DFT results

crystal	space group	functional	energy of formation [eV per atom]
monoclinic intermetallic TiCo2Al5	P2/m	LDA	-0.23